Calculated properties

* ZrTiSn2S8 (C2/m): PET-OMAD-S (machine-learned potential) bulk modulus 39 GPa
* MgGeN2 (P3m1): PBE lowest optical phonon at the zone centre (negative if imaginary) 157.9 cm⁻¹